Compound  Symmetry  Case  Theory  Remark  Theoretical E_LUMO − E_HOMO [eV]
cubic MnHfF6  Fm-3m, no. 225  Y(Hf) defect, 1/4 substitution  r²SCAN  doubtful: the cell's symmetry or starting geometry may have kept it from a lower structure  0.000
chalcopyrite copper indium sulfide  -  Ta(Cu) defect, 1/8 substitution  GGA-PBEsol  doubtful: the moment doesn't fit the electron count, so bands are partly filled on this k-mesh  0.000
triclinic bismuth tantalate  -  C(O) defect (site 2 of 8), x_C = 3.12%  GGA-PBEsol  -  0.628
monoclinic In4Al3Sb7  Cm, no. 8  Se(Sb) defect (site 7 of 7), 1/21 substitution  GGA-PBEsol  -  0.000